Simulation summary

According to the study of doping limits (r2SCAN, against HSE06's band edges), BaAuO2 (space group C2/m) has a p-type pinning energy relative to the VBM of -0.17 eV.
At the the study of doping limits (r2SCAN, against HSE06's band edges) level, CuZn2GaTe4 (space group I-42m) shows a p-type pinning energy relative to the VBM of 0.08 eV, an n-type doping limit below the conduction band minimum of 0.82 eV and a lesser of the p-type doping limit above E_V and the n-type doping limit below E_C of 0.08 eV.
At the the study of doping limits (r2SCAN+rVV10, against HSE06's band edges) level, InGeSe3 (space group R-3) shows a p-type pinning energy relative to the VBM of 0.10 eV and an n-type doping limit below the conduction band minimum of -0.42 eV.
At the the study of doping limits (r2SCAN, against HSE06's band edges) level, Sc2GeTe4 (space group C2/m) shows a p-type pinning energy relative to the VBM of 0.61 eV and an n-type doping limit below the conduction band minimum of 1.03 eV.